DFT results

With a mean-field microkinetic model on optB88-vdW//rev-vdW-DF2 (worse than guessing on published processes), we obtain for thermal ALD of rhodium films on Rh(111) from [Rh(acac)3] with consecutive CH$_{3}$CH$_{2}$I and H$_{2}$ exposures (doses: 10 Pa for 2 s then 100 Pa for 10 s then 100 Pa for 10 s, with 5 s purges, acac: acetylacetonate) (remark: this model missed its lab check; the model has no sink for the precursor's carbon, so any that stays limits growth) a T$_{low}$ of the atomic layer deposition window, scanned from 50 to 400 °C of 175 °C.
Calculations on the gas-phase reaction SiF(OMe)3 → SiF(OMe)2 + OMe with ωB97M-V//PBE0-D3(BJ) (remark: not checked against measurements) yield a bond dissociation enthalpy (BDE) at 298 K of 520.2 kJ mol⁻¹, a G(products) − G(reactants) at 298 K and 1 bar of 464 kJ mol⁻¹, a G(products) − G(reactants) at 500 K and 1 bar of 424 kJ mol⁻¹ and a G(products) − G(reactants) at 700 K and 1 bar of 385 kJ mol⁻¹.